Computed values

zinc-blende cadmium telluride, nearest-neighbor P_Te–H_i pair, charge 0, atom: P with 1 H at 1.43 Å and 3 Cd at 2.54 Å, part of the defect
functional: r2SCAN
ground-state q_Bader(P): -0.08 e

P on Ru's site in amorphous Ru46W28N26, mean over sites
functional: r2SCAN
remark: a learned potential made the glass
atoms-in-molecules (AIM) charge on P: -0.42 e
Bader atomic volume of P: 14.5 Å³
μ(P): 0 μ_B
separation of the phosphorus atom from its closest neighbor: 2.35 Å

zinc-blende gallium(III) phosphide (space group F-43m), nearest-neighbor O_P–H_i pair, q = +2
functional: r2SCAN
P Bader charge (mean of 2 atoms, 3.8 Å from defect centre): -0.80 e
P Bader charge (mean of 2 atoms, 3.9 Å from defect centre): -0.79 e
P Bader charge (mean of 2 atoms, 4.1 Å from defect centre): -0.78 e
P Bader charge (one atom, 4.7 Å from the defect center): -0.78 e